Formula & Space group & Case & Functional & Result \\
\hline
CsLaTe2 & R3m, rhombohedral & [11-20] axis strained uniaxially by +2.4% & DFT-r2SCAN & energy relative to the unstrained structure 2.577 meV per atom; stress along the uniaxial loading direction (positive for tension) 0.778 GPa \\
SiS2 & Pna2_1, orthorhombic & +1.5% biaxial strain parallel to (001) & DFT-PBEsol & energy relative to the unstrained structure 1.873 meV per atom; ⟨σ_∥⟩ (tension positive) 0.892 GPa \\
hexagonal WC & P-6m2 & +2.25% shear strain between [0001] and [11-20] & MACE-MPA-0 (machine-learned potential) & energy relative to the unstrained structure 3.746 meV per atom; shearing stress 5.195 GPa \\
ordered GaP0.25As0.25Sb0.5 & Pmm2, orthorhombic & [010] axis strained uniaxially by +1.5% & SevenNet-0+D3(BJ) (machine-learned potential) & energy relative to the unstrained structure 0.907 meV per atom; stress along the uniaxial loading direction (positive for tension) 0.776 GPa \\
InAl5AsSb5 & P3m1, trigonal & under biaxial strain of +3% in the (11-20) plane, other dimensions fixed & DFT (LDA) & energy relative to the unstrained structure 20.43 meV per atom; ⟨σ_∥⟩ (tension positive) 3.631 GPa \\
SO2 & P212121 & +3% shear strain between [001] and [010] & PET-MAD-S 1.6+D3(BJ) (machine-learned potential) & energy relative to the unstrained structure 0.500 meV per atom; shearing stress 0.291 GPa \\
ordered Zn0.5Cd0.5SnP1.5As0.5 & P1, triclinic & +1% biaxial strain parallel to (001) & MACE-MPA-0 (machine-learned potential) & energy relative to the unstrained structure 1.059 meV per atom; ⟨σ_∥⟩ (tension positive) 0.669 GPa \\
Cs3K2AgSb2 & R-3m, rhombohedral & -4.5% biaxial strain parallel to (0001) & r2SCAN+SOC & energy relative to the unstrained structure 23.25 meV per atom; ⟨σ_∥⟩ (tension positive) -2.166 GPa \\
SiO2 & P2_1/c, monoclinic & +1.5% biaxial strain parallel to (100) & non-SCC DFTB (tight binding) & energy relative to the unstrained structure 0.569 meV per atom; ⟨σ_∥⟩ (tension positive) 0.616 GPa \\
GaBNSb & P3m1, trigonal & +3.6% biaxial strain parallel to (0001) & PET-OMat-S (machine-learned potential) & energy relative to the unstrained structure 27.53 meV per atom; ⟨σ_∥⟩ (tension positive) 7.244 GPa \\
ordered K0.5Na0.5PbBr3 & R3, rhombohedral & [1-100] axis strained uniaxially by +0.8% & PET-OMat-S+D3(BJ) (machine-learned potential) & energy relative to the unstrained structure 0.092 meV per atom; stress along the uniaxial loading direction (positive for tension) 0.102 GPa \\
AgIn2PSe2 & I-4m2, tetragonal & -1% biaxial strain parallel to (001) & DFT-r2SCAN & energy relative to the unstrained structure 1.030 meV per atom; ⟨σ_∥⟩ (tension positive) -0.611 GPa \\
ordered BiSbS0.5Se0.5Te2 & Cm, monoclinic & [001] axis strained by +2%, remaining dimensions unchanged & rVV10 & energy relative to the unstrained structure 2.833 meV per atom; stress along the uniaxial loading direction (positive for tension) 1.354 GPa \\
ordered Mg0.25Cd0.25Zn0.5Te0.25Se0.75 & Cm, monoclinic & strained +2.25% in shear between [010] and [001] & DFT-r2SCAN & energy relative to the unstrained structure 0.937 meV per atom; shearing stress 0.502 GPa \\
HgZn4Te5 & I-4m2 & +2.4% shear strain between [100] and [001] & DFT-r2SCAN & energy relative to the unstrained structure 1.585 meV per atom; shearing stress 0.710 GPa \\
LaHfNbO6 & P-31c, trigonal & -1% biaxial strain parallel to (0001) & DFT-r2SCAN & energy relative to the unstrained structure 2.706 meV per atom; ⟨σ_∥⟩ (tension positive) -3.043 GPa \\
ordered Al0.25In0.25Ga0.5As0.75Sb0.25 & Amm2, orthorhombic & under biaxial strain of +4.5% in the (001) plane, other dimensions fixed & DFT-PBEsol & energy relative to the unstrained structure 38.85 meV per atom; ⟨σ_∥⟩ (tension positive) 4.904 GPa \\
baddeleyite-type TaNO & - & -1% biaxial strain parallel to (001) & DFT-r2SCAN & energy relative to the unstrained structure 3.933 meV per atom; ⟨σ_∥⟩ (tension positive) -5.983 GPa \\
ordered Rb0.5K2.5P & P3m1, trigonal & under biaxial strain of +1.5% in the (0001) plane, other dimensions fixed & DFT-r2SCAN & energy relative to the unstrained structure 1.984 meV per atom; ⟨σ_∥⟩ (tension positive) 0.570 GPa \\
Ag8SF6 & R-3, rhombohedral & +0.5% biaxial strain parallel to (10-10) & DFT-PBEsol & energy relative to the unstrained structure 0.081 meV per atom; ⟨σ_∥⟩ (tension positive) 0.166 GPa \\
ordered In2Se2.5S0.5 & Cm, monoclinic & [010] axis strained uniaxially by +1.2% & PET-OMat-S+D3(BJ) (machine-learned potential) & energy relative to the unstrained structure 0.881 meV per atom; stress along the uniaxial loading direction (positive for tension) 0.947 GPa \\
2H-MoTe2 & P6_3/mmc, hexagonal & +2% biaxial strain parallel to (0001) & r2SCAN+rVV10 & energy relative to the unstrained structure 9.229 meV per atom; ⟨σ_∥⟩ (tension positive) 2.897 GPa \\
CaZrHf2O7 & C2 & +2% biaxial strain in the (001) plane, other dimensions held & DFT-PBEsol & energy relative to the unstrained structure 10.14 meV per atom; ⟨σ_∥⟩ (tension positive) 5.167 GPa \\
ordered Cd0.5Zn0.5S0.75Te0.25 & R3m, rhombohedral & -3% biaxial strain parallel to (0001) & SG4 & energy relative to the unstrained structure 14.40 meV per atom; ⟨σ_∥⟩ (tension positive) -3.188 GPa \\
ordered Sc0.5Al0.5N & I4_1/amd, tetragonal & -3% biaxial strain parallel to (110) & r2SCAN+rVV10 & energy relative to the unstrained structure 34.59 meV per atom; ⟨σ_∥⟩ (tension positive) -19.14 GPa \\
B1 ZnO & - & [001] axis strained uniaxially by +0.5% & AM05 & energy relative to the unstrained structure 0.094 meV per atom; stress along the uniaxial loading direction (positive for tension) 0.586 GPa \\
S & C2221 & +0.75% biaxial strain in the (001) plane & rev-vdW-DF2 & energy relative to the unstrained structure -0.067 meV per atom; ⟨σ_∥⟩ (tension positive) 0.186 GPa \\
3R-WS2 & R3m, rhombohedral & [1-100] axis strained uniaxially by -1.6% & optB88-vdW & energy relative to the unstrained structure 3.415 meV per atom; stress along the uniaxial loading direction (positive for tension) -3.771 GPa \\
zinc-blende Si0.5Ge0.5 & - & -1% biaxial strain parallel to (110) & DFT (LDA) & energy relative to the unstrained structure 2.604 meV per atom; ⟨σ_∥⟩ (tension positive) -1.951 GPa \\
half-Heusler ZrRhBi & - & +1% biaxial strain parallel to (001) & DFT-r2SCAN & energy relative to the unstrained structure 2.997 meV per atom; ⟨σ_∥⟩ (tension positive) 2.171 GPa \\
InGaPAs & R3m & -1.5% biaxial strain in the (0001) plane & DFT-PBEsol & energy relative to the unstrained structure 4.871 meV per atom; ⟨σ_∥⟩ (tension positive) -2.215 GPa \\
Pb2Ti3O8 & C2/m, monoclinic & +1% biaxial strain parallel to (010) & DFT (LDA) & energy relative to the unstrained structure 1.372 meV per atom; ⟨σ_∥⟩ (tension positive) 1.646 GPa \\